Relaxed structures from a DFT study of interstitial Pt at the 90° Shockley partial in Si (Fd-3m)

They can include metastable forms and reference structures, such as a clean host or a free molecule. Learned potentials proposed many of the starting structures, and made any amorphous part.

The defect in the dipole's cell (PtSi576), relaxed in r2SCAN:
577
Lattice="18.8433 -18.9121 -0.0004 21.0148 18.9121 -0.0003 0 0 15.3992" pbc="T T T"
Si 16.457 -12.999 0.033
Si 23.081 -12.996 0.045
Si 18.67 -12.208 0.034
Si 25.253 -12.163 0.043
Si 11.925 -9.852 0.024
Si 18.633 -9.848 -0.001
Si 25.218 -9.831 0.002
Si 7.471 -6.657 0.046
Si 9.702 -5.79 0.043
Si 30.696 3.42 0.046
Si 30.699 5.822 0.02
Si 32.942 6.661 0.031
Si 26.252 9.052 0.007
Si 21.784 9.846 -0.002
Si 28.489 9.857 0.03
Si 15.158 12.199 0.028
Si 21.755 12.205 0.025
Si 17.352 12.982 0.008
Si 23.97 12.995 0.038
Si 17.27 15.325 0.027
Si 21.01 -16.155 0.085
Si 16.553 -15.361 0.065
Si 9.693 -3.374 0.064
Si 5.07 -2.75 0.095
Si 38.12 -0.411 0.073
Si 35.927 0.387 0.065
Si 35.35 2.717 0.07
Si 8.648 2.898 0.129
Si 4.342 3.565 0.094
Si 23.875 15.354 0.071
Si 19.452 16.138 0.051
Si 4.748 -0.393 0.244
Si 2.494 0.4 0.162
Si 9.094 0.62 0.528
Si 32.996 0.735 0.871
Si 11.361 0.63 1.429
Si 15.739 -0.397 1.704
Si 13.144 -3.476 1.827
Si 15.443 -2.743 1.831
Si 28.852 -0.602 1.797
Si 22.346 -0.391 1.819
Si 18 0.394 1.776
Si 24.579 0.409 1.814
Si 18.279 2.744 1.831
Si 11.775 2.912 1.79
Si 13.989 3.598 1.813
Si 15.298 -12.234 1.949
Si 15.28 -9.857 1.922
Si 21.936 -9.853 1.926
Si 28.518 -9.793 1.882
Si 17.512 -9.068 1.918
Si 24.13 -9.049 1.923
Si 30.735 -6.785 1.891
Si 17.544 -6.703 1.883
Si 24.141 -6.709 1.894
Si 13.079 -5.858 1.879
Si 19.775 -5.91 1.883
Si 26.342 -5.942 1.88
Si 32.882 -5.887 1.932
Si 26.388 -3.61 1.868
Si 19.878 -3.55 1.852
Si 28.59 -2.916 1.875
Si 34.995 -2.802 1.936
Si 22.108 -2.745 1.858
Si 34.776 -0.47 1.901
Si 24.944 2.748 1.872
Si 20.515 3.546 1.852
Si 27.245 3.484 1.891
Si 14.05 5.937 1.852
Si 20.626 5.905 1.88
Si 27.326 5.862 1.912
Si 16.254 6.71 1.872
Si 22.86 6.695 1.894
Si 9.685 6.802 1.871
Si 16.273 9.057 1.903
Si 22.896 9.058 1.92
Si 11.904 9.811 1.883
Si 25.127 9.843 1.934
Si 18.474 9.851 1.914
Si 18.44 12.205 1.942
Si 17.697 -16.15 1.992
Si 19.893 -15.355 2.002
Si 13.065 -13.049 1.958
Si 19.784 -13 1.964
Si 21.98 -12.206 1.964
Si 10.808 -9.031 1.952
Si 10.823 -6.625 1.956
Si 6.317 -5.888 1.975
Si 6.246 -3.516 2.009
Si 32.793 -3.52 1.977
Si 8.467 -2.651 2.024
Si 31.821 2.627 1.997
Si 5.441 2.767 2.03
Si 34.113 3.468 1.981
Si 7.569 3.661 2.041
Si 7.508 5.992 1.974
Si 29.586 6.626 1.958
Si 29.603 9.03 1.956
Si 25.106 12.214 1.96
Si 20.641 12.993 1.955
Si 20.542 15.347 1.985
Si 22.738 16.146 2.002
Si 1.432 -0.405 2.086
Pt 31.02 0.303 2.071
Si 39.044 0.405 2.057
Si 5.814 0.42 2.194
Si 8.092 -0.312 2.385
Si 12.377 -0.305 3.425
Si 14.671 0.405 3.607
Si 12.024 -2.647 3.744
Si 19.055 -0.402 3.722
Si 25.588 -0.412 3.741
Si 27.821 0.308 3.694
Si 14.995 2.75 3.731
Si 10.773 3.76 3.74
Si 18.625 -9.854 3.848
Si 14.159 -9.059 3.843
Si 20.838 -9.061 3.845
Si 27.417 -9.049 3.81
Si 14.189 -6.676 3.808
Si 20.862 -6.704 3.814
Si 27.415 -6.73 3.803
Si 29.635 -6.046 3.803
Si 16.442 -5.909 3.803
Si 23.073 -5.904 3.815
Si 29.633 -3.741 3.797
Si 23.161 -3.55 3.79
Si 16.54 -3.545 3.764
Si 18.798 -2.756 3.775
Si 25.372 -2.765 3.787
Si 21.298 0.408 3.751
Si 28.333 2.641 3.822
Si 21.591 2.757 3.782
Si 17.217 3.54 3.76
Si 23.85 3.549 3.799
Si 17.32 5.898 3.792
Si 23.962 5.91 3.822
Si 10.778 6.065 3.783
Si 12.998 6.741 3.783
Si 19.536 6.694 3.809
Si 26.215 6.678 3.838
Si 12.998 9.06 3.805
Si 19.568 9.053 3.835
Si 21.785 9.843 3.849
Si 15.183 9.866 3.82
Si 15.141 12.211 3.843
Si 21.011 -16.155 3.933
Si 16.536 -15.365 3.903
Si 16.442 -13.004 3.878
Si 23.082 -12.995 3.894
Si 18.659 -12.214 3.879
Si 25.254 -12.16 3.893
Si 11.921 -9.863 3.872
Si 25.22 -9.828 3.851
Si 7.473 -6.658 3.895
Si 9.703 -5.791 3.892
Si 9.696 -3.374 3.913
Si 5.07 -2.752 3.945
Si 31.719 -2.755 3.935
Si 37.893 -0.399 3.945
Si 35.598 0.391 3.94
Si 35.327 2.751 3.903
Si 30.673 3.364 3.935
Si 4.343 3.566 3.943
Si 30.694 5.787 3.898
Si 32.931 6.646 3.884
Si 26.25 9.057 3.859
Si 28.49 9.856 3.881
Si 21.755 12.203 3.876
Si 17.328 13.005 3.863
Si 23.97 12.991 3.889
Si 17.228 15.357 3.893
Si 23.874 15.351 3.921
Si 19.408 16.16 3.9
Si 2.501 0.402 4.012
Si 8.649 2.897 3.978
Si 4.753 -0.395 4.095
Si 31.081 -0.492 4.327
Si 9.097 0.619 4.376
Si 11.362 0.63 5.277
Si 28.96 -0.649 5.467
Si 15.741 -0.398 5.563
Si 18.001 0.394 5.645
Si 11.775 2.912 5.64
Si 28.516 -9.797 5.73
Si 30.729 -6.787 5.729
Si 17.548 -6.698 5.735
Si 24.142 -6.712 5.742
Si 13.08 -5.858 5.729
Si 19.779 -5.907 5.736
Si 26.344 -5.948 5.727
Si 26.387 -3.618 5.711
Si 13.145 -3.477 5.678
Si 19.88 -3.547 5.707
Si 28.59 -2.936 5.703
Si 15.443 -2.744 5.683
Si 22.111 -2.743 5.714
Si 22.356 -0.39 5.685
Si 24.593 0.409 5.683
Si 18.278 2.744 5.687
Si 24.943 2.751 5.727
Si 20.515 3.545 5.712
Si 27.24 3.495 5.74
Si 13.989 3.599 5.664
Si 14.05 5.938 5.704
Si 20.626 5.905 5.734
Si 16.252 6.715 5.715
Si 9.685 6.8 5.72
Si 16.27 9.063 5.739
Si 11.9 9.81 5.729
Si 17.687 -16.149 5.833
Si 19.886 -15.357 5.845
Si 13.086 -13.02 5.81
Si 19.779 -13.002 5.81
Si 15.312 -12.215 5.8
Si 21.976 -12.207 5.811
Si 21.935 -9.855 5.775
Si 15.288 -9.844 5.773
Si 17.518 -9.06 5.768
Si 24.129 -9.051 5.772
Si 10.809 -9.032 5.801
Si 10.824 -6.626 5.804
Si 6.318 -5.889 5.824
Si 32.897 -5.949 5.781
Si 32.825 -3.611 5.811
Si 34.968 -2.753 5.824
Si 34.167 3.522 5.833
Si 27.324 5.869 5.764
Si 7.507 5.992 5.823
Si 29.584 6.634 5.812
Si 22.86 6.694 5.752
Si 29.602 9.035 5.809
Si 22.896 9.057 5.774
Si 25.128 9.84 5.789
Si 18.472 9.854 5.758
Si 18.434 12.208 5.782
Si 25.107 12.212 5.811
Si 20.634 13.001 5.796
Si 20.528 15.357 5.822
Si 22.729 16.148 5.844
Si 6.248 -3.517 5.857
Si 8.468 -2.651 5.872
Si 1.403 -0.405 5.906
Si 34.558 -0.411 5.919
Si 38.999 0.402 5.863
Si 31.941 2.674 5.868
Si 5.443 2.767 5.878
Si 7.569 3.661 5.89
Si 5.821 0.421 6.04
Si 32.265 0.33 6.134
Si 8.096 -0.313 6.234
Si 12.372 -0.306 7.274
Si 28.021 0.313 7.44
Si 14.662 0.406 7.457
Si 29.637 -6.057 7.65
Si 29.638 -3.755 7.629
Si 16.543 -3.541 7.617
Si 23.187 -3.534 7.64
Si 18.803 -2.752 7.63
Si 25.407 -2.747 7.63
Si 12.022 -2.648 7.593
Si 19.076 -0.401 7.587
Si 25.736 -0.401 7.551
Si 21.334 0.404 7.626
Si 14.992 2.75 7.582
Si 28.389 2.661 7.643
Si 21.6 2.755 7.64
Si 17.211 3.544 7.609
Si 10.773 3.761 7.59
Si 17.316 5.903 7.638
Si 10.778 6.066 7.633
Si 12.995 6.746 7.634
Si 16.456 -12.99 7.729
Si 23.081 -12.994 7.742
Si 18.671 -12.204 7.73
Si 25.253 -12.16 7.742
Si 11.926 -9.85 7.724
Si 18.634 -9.844 7.698
Si 25.221 -9.828 7.7
Si 14.165 -9.051 7.694
Si 20.849 -9.052 7.696
Si 27.417 -9.052 7.66
Si 7.473 -6.656 7.745
Si 14.192 -6.67 7.66
Si 20.876 -6.693 7.665
Si 27.417 -6.734 7.651
Si 16.446 -5.904 7.655
Si 23.09 -5.891 7.664
Si 9.704 -5.792 7.741
Si 23.862 3.54 7.661
Si 30.712 5.805 7.744
Si 23.967 5.904 7.678
Si 19.533 6.699 7.656
Si 26.222 6.669 7.697
Si 32.947 6.664 7.735
Si 12.996 9.067 7.656
Si 19.566 9.056 7.68
Si 26.253 9.051 7.715
Si 15.192 9.845 7.671
Si 21.782 9.848 7.696
Si 28.49 9.859 7.732
Si 15.16 12.18 7.694
Si 21.752 12.208 7.718
Si 17.338 13 7.71
Si 23.967 12.995 7.735
Si 17.24 15.352 7.734
Si 21.008 -16.154 7.776
Si 16.559 -15.35 7.756
Si 9.695 -3.376 7.762
Si 31.771 -2.883 7.773
Si 5.068 -2.75 7.789
Si 37.957 -0.396 7.802
Si 2.489 0.401 7.836
Si 35.7 0.405 7.796
Si 35.362 2.762 7.757
Si 8.648 2.898 7.828
Si 30.725 3.394 7.763
Si 4.341 3.565 7.789
Si 23.872 15.355 7.764
Si 19.42 16.158 7.754
Si 4.745 -0.394 7.929
Si 31.343 -0.606 8.163
Si 9.1 0.621 8.224
Si 11.361 0.631 9.127
Si 29.137 -0.608 9.26
Si 15.732 -0.396 9.409
Si 13.142 -3.475 9.528
Si 28.654 -2.888 9.537
Si 15.44 -2.742 9.533
Si 22.455 -0.393 9.54
Si 17.989 0.399 9.488
Si 24.752 0.387 9.535
Si 18.274 2.749 9.535
Si 11.774 2.912 9.489
Si 13.987 3.6 9.513
Si 15.296 -9.835 9.623
Si 21.947 -9.843 9.625
Si 28.517 -9.795 9.582
Si 17.526 -9.053 9.618
Si 24.143 -9.035 9.621
Si 30.73 -6.777 9.587
Si 17.556 -6.69 9.584
Si 24.164 -6.692 9.591
Si 32.919 -5.992 9.636
Si 13.08 -5.855 9.579
Si 19.789 -5.9 9.586
Si 26.37 -5.92 9.574
Si 26.436 -3.582 9.553
Si 19.896 -3.54 9.557
Si 22.134 -2.737 9.564
Si 24.986 2.74 9.578
Si 27.29 3.46 9.592
Si 20.511 3.55 9.558
Si 27.345 5.849 9.619
Si 14.049 5.938 9.553
Si 20.623 5.908 9.58
Si 16.253 6.709 9.568
Si 22.857 6.698 9.597
Si 9.684 6.801 9.57
Si 16.276 9.052 9.594
Si 22.894 9.06 9.619
Si 11.898 9.817 9.584
Si 18.475 9.85 9.607
Si 25.125 9.845 9.635
Si 18.443 12.202 9.629
Si 20.641 12.997 9.646
Si 17.706 -16.141 9.685
Si 19.901 -15.348 9.695
Si 13.101 -13.005 9.661
Si 19.79 -12.992 9.66
Si 15.327 -12.204 9.651
Si 21.987 -12.197 9.661
Si 10.812 -9.026 9.652
Si 10.824 -6.622 9.656
Si 6.316 -5.885 9.671
Si 32.867 -3.667 9.664
Si 6.246 -3.514 9.703
Si 35.002 -2.773 9.675
Si 8.467 -2.651 9.72
Si 39.057 0.413 9.71
Si 31.983 2.681 9.7
Si 5.44 2.768 9.725
Si 34.201 3.539 9.68
Si 7.567 3.662 9.739
Si 7.506 5.993 9.673
Si 29.597 6.636 9.66
Si 29.606 9.039 9.657
Si 25.105 12.216 9.657
Si 20.542 15.352 9.672
Si 22.739 16.148 9.693
Si 1.44 -0.401 9.755
Si 34.71 -0.419 9.764
Si 32.455 0.35 9.938
Si 5.819 0.422 9.878
Si 8.094 -0.312 10.076
Si 12.368 -0.304 11.125
Si 14.658 0.407 11.306
Si 12.02 -2.647 11.443
Si 19.076 -0.399 11.412
Si 25.899 -0.418 11.444
Si 28.311 0.285 11.388
Si 21.334 0.406 11.435
Si 14.99 2.751 11.431
Si 10.771 3.759 11.44
Si 18.641 -9.838 11.547
Si 14.171 -9.045 11.545
Si 20.855 -9.046 11.545
Si 27.427 -9.033 11.51
Si 14.195 -6.666 11.509
Si 20.885 -6.687 11.514
Si 27.432 -6.708 11.505
Si 29.651 -6.007 11.507
Si 16.448 -5.902 11.503
Si 23.101 -5.884 11.513
Si 29.652 -3.688 11.5
Si 16.544 -3.539 11.463
Si 23.209 -3.527 11.488
Si 18.803 -2.75 11.472
Si 25.441 -2.743 11.482
Si 28.453 2.66 11.52
Si 21.604 2.758 11.477
Si 17.21 3.546 11.461
Si 23.868 3.543 11.493
Si 17.315 5.904 11.494
Si 23.966 5.907 11.518
Si 10.777 6.063 11.482
Si 12.994 6.743 11.483
Si 19.533 6.697 11.506
Si 26.221 6.671 11.534
Si 12.997 9.064 11.505
Si 19.568 9.054 11.53
Si 15.197 9.831 11.527
Si 21.784 9.845 11.546
Si 21.016 -16.149 11.629
Si 16.576 -15.341 11.608
Si 16.467 -12.982 11.581
Si 23.087 -12.987 11.593
Si 18.68 -12.197 11.581
Si 25.26 -12.151 11.592
Si 11.933 -9.843 11.575
Si 25.229 -9.815 11.551
Si 7.47 -6.651 11.593
Si 9.702 -5.789 11.592
Si 9.692 -3.373 11.613
Si 31.826 -2.877 11.601
Si 5.074 -2.75 11.639
Si 38.031 -0.394 11.642
Si 35.805 0.425 11.631
Si 35.383 2.772 11.611
Si 30.762 3.406 11.606
Si 4.347 3.572 11.641
Si 30.732 5.817 11.589
Si 32.963 6.673 11.587
Si 26.252 9.054 11.557
Si 28.487 9.866 11.577
Si 15.172 12.161 11.557
Si 21.757 12.203 11.568
Si 17.35 12.985 11.56
Si 23.971 12.994 11.585
Si 17.262 15.333 11.587
Si 23.879 15.353 11.613
Si 19.437 16.153 11.603
Si 2.523 0.408 11.682
Si 8.645 2.897 11.677
Si 4.766 -0.392 11.777
Si 31.634 -0.576 11.937
Si 9.089 0.618 12.075
Si 11.355 0.63 12.978
Si 15.736 -0.396 13.253
Si 22.42 -0.39 13.346
Si 17.995 0.397 13.325
Si 24.694 0.394 13.323
Si 11.772 2.911 13.34
Si 28.517 -9.794 13.431
Si 30.731 -6.773 13.436
Si 17.556 -6.69 13.432
Si 24.163 -6.691 13.444
Si 13.08 -5.855 13.429
Si 19.787 -5.9 13.432
Si 26.369 -5.918 13.432
Si 26.431 -3.578 13.421
Si 13.142 -3.474 13.377
Si 19.893 -3.541 13.399
Si 28.65 -2.895 13.443
Si 15.441 -2.742 13.38
Si 22.129 -2.737 13.402
Si 18.278 2.747 13.381
Si 24.975 2.743 13.409
Si 20.515 3.549 13.401
Si 27.276 3.473 13.43
Si 13.985 3.598 13.364
Si 14.048 5.937 13.403
Si 20.625 5.908 13.429
Si 16.252 6.712 13.425
Si 22.859 6.696 13.444
Si 9.685 6.802 13.419
Si 11.899 9.82 13.428
Si 17.708 -16.142 13.542
Si 19.902 -15.347 13.55
Si 13.111 -13.003 13.514
Si 19.791 -12.992 13.513
Si 15.333 -12.201 13.503
Si 21.987 -12.197 13.513
Si 15.298 -9.833 13.474
Si 21.946 -9.843 13.475
Si 17.527 -9.052 13.468
Si 10.811 -9.025 13.501
Si 24.142 -9.035 13.472
Si 10.823 -6.621 13.505
Si 32.922 -5.99 13.485
Si 6.316 -5.887 13.524
Si 32.868 -3.665 13.521
Si 35.013 -2.787 13.513
Si 29.199 -0.614 13.501
Si 39.117 0.421 13.548
Si 34.21 3.542 13.539
Si 27.336 5.858 13.454
Si 7.507 5.993 13.523
Si 29.587 6.648 13.493
Si 29.602 9.046 13.499
Si 16.274 9.058 13.458
Si 22.895 9.059 13.469
Si 18.477 9.844 13.459
Si 25.127 9.843 13.484
Si 18.449 12.193 13.482
Si 25.105 12.215 13.509
Si 20.647 12.99 13.496
Si 20.554 15.343 13.521
Si 22.748 16.147 13.542
Si 6.245 -3.515 13.557
Si 8.465 -2.65 13.573
Si 1.479 -0.399 13.597
Si 34.836 -0.425 13.564
Si 31.985 2.715 13.562
Si 5.44 2.768 13.578
Si 7.568 3.661 13.59
Si 5.811 0.421 13.741
Si 32.63 0.442 13.818
Si 8.089 -0.312 13.935
Si 12.371 -0.305 14.973
Si 31.009 -0.614 15.207
Si 14.663 0.405 15.153
Si 16.543 -3.542 15.311
Si 23.177 -3.541 15.336
Si 18.802 -2.753 15.318
Si 25.392 -2.752 15.337
Si 12.021 -2.647 15.293
Si 19.071 -0.401 15.254
Si 25.643 -0.404 15.291
Si 27.891 0.311 15.276
Si 21.325 0.405 15.27
Si 14.993 2.749 15.279
Si 21.601 2.756 15.323
Si 17.214 3.542 15.308
Si 23.863 3.541 15.336
Si 10.773 3.762 15.29
Si 17.318 5.9 15.344
Si 10.778 6.067 15.332
Si 12.996 6.747 15.332
Si 14.164 -9.052 15.394
Si 20.846 -9.054 15.395
Si 27.413 -9.056 15.36
Si 14.192 -6.671 15.358
Si 20.872 -6.697 15.363
Si 27.407 -6.74 15.358
Si 29.627 -6.075 15.368
Si 16.445 -5.905 15.352
Si 23.084 -5.895 15.363
Si 29.622 -3.778 15.37
Si 31.728 -2.853 15.39
Si 28.363 2.655 15.368
Si 23.967 5.904 15.365
Si 19.534 6.697 15.357
Si 26.222 6.67 15.382
Si 12.998 9.069 15.353
Si 19.568 9.055 15.385
Si 15.189 9.858 15.388
